V_Si near the interface of SiO₂ on the polar faces of 4H-SiC, model 3 (SiO₂ on Si-face 4H-SiC(0001), interface 1, 3.2 Å deep in the 4H-SiC, site with 4 C neighbours) was studied in HISS (remark: one site in one model; the same calculation in HSE06 missed its lab check), where its transition level above valence band of 4H-SiC (-1/-2) equals 2.47 eV and its transition level above valence band of 4H-SiC (-2/-3) equals 3.18 eV.